Calculated properties

Calculations on tris(tert-butoxy)(hydroxy)silane adsorbed on a full inhibitor layer of (dimethylamino)trimethylsilane (bound by SiMe3(NMe2) → SiC5H14N* + ½ H2; 2.0 per nm²) on clean W(110) (1.48 nm² periodic slab, gas held at 10 Pa) with transition-state theory on r2SCAN+rVV10 (remark: not checked against measurements; with estimated vibrations) yield a log10 of the equilibrium fractional coverage by the intact molecule at 250 °C, ignoring reactions of -8.4.
With transition-state theory on rev-vdW-DF2//r2SCAN+rVV10, we obtain for tricarbonyl(trimethylenemethane)ruthenium adsorbed on bare Cu(110) (1.08 nm² cell, gas at 10 Pa) (remark: this method missed its lab check on desorption; the adsorbed molecule has a nearly broken bond) a log10 of the equilibrium fractional coverage by the intact molecule at 250 °C, ignoring reactions of 0.0.
Calculations on tetrakis(dimethylamido)hafnium adsorbed on a full inhibitor layer of octylphosphonic acid (bound by OctPO3H2 + OH* → PC8H18O3* + H2O; 4.1 per nm²), less one molecule per cell, on a-SiO₂ slab with 4.1 surface OH per nm² (1.45 nm² periodic slab, gas held at 10 Pa) with transition-state theory on HSE06-D3(BJ)//r2SCAN+rVV10 (remark: not checked against measurements; one patch of a glass that a learned potential made; the reference layer relaxed to a lower form; the slab has a lower form; with estimated vibrations) yield a log10 of the equilibrium fractional coverage by the intact molecule at 250 °C, ignoring reactions of -8.2.
Calculations on B2H6 adsorbed on amorphous HfO2 with 6.7 OH per nm² (1.19 nm² cell, gas at 10 Pa) with transition-state theory on optB88-vdW//r2SCAN+rVV10 (remark: not checked against measurements; one patch of a glass that a learned potential made) yield a log10 of the equilibrium fractional coverage by the intact molecule at 250 °C, ignoring reactions of -5.7.
With transition-state theory on rev-vdW-DF2//r2SCAN+rVV10, we obtain for tricarbonyl(trimethylenemethane)ruthenium adsorbed on a full inhibitor layer of 1,3-dimethylimidazol-2-ylidene (bound by IMe → C5H7N2* + ½ H2; 3.4 per nm²), less one molecule per cell, on bare TiN(100) (1.78 nm² cell, gas at 10 Pa) (remark: not checked against measurements; with estimated vibrations) a log10 of the equilibrium fractional coverage by the intact molecule at 250 °C, ignoring reactions of -9.2.